Calculated properties

compound & space group & system & method & remark & γ$_{surf}$ [J/m^2] \\
\hline
K$_{2}$HgSeTe & P2$_{1}$/m & (010) facet, 9.1 Å slab & HISS+SOC & doubtful: it includes the strain energy of another functional's geometry & 0.25 \\
Hf$_{5}$Fe$_{4}$Al & P4/mmm & (110) facet, 8.8 Å slab & PET-OMat-S (machine-learned potential) & - & 1.91 \\
LaCuAlSi$_{2}$ & I$\bar{4}$m2 & (100) facet, 8.1 Å slab & HSE06 hybrid DFT & doubtful: it includes the strain energy of another functional's geometry & 1.10 \\
wolframite-type GaTaO$_{4}$ & P2/c & (010) facet, 5.6 Å slab & HISS+SOC & doubtful: it includes the strain energy of another functional's geometry & 0.75 \\
TiTa & P4/nmm & (100) facet, 11.4 Å slab & r2SCAN+SOC & - & 2.14 \\
BaBi$_{2}$O$_{6}$ & Fddd & (010) facet, 4.0 Å slab & r2SCAN meta-GGA & - & 0.72 \\
Sr3Pd2Ge4 & C2/m & (001) surface, 17.5 Å film & HISS & doubtful: it includes the strain energy of another functional's geometry & 0.84 \\
LiTlZnSe2 & C2/m & (010) surface, 6.2 Å film & HSE12+SOC & doubtful: it includes the strain energy of another functional's geometry & 0.32 \\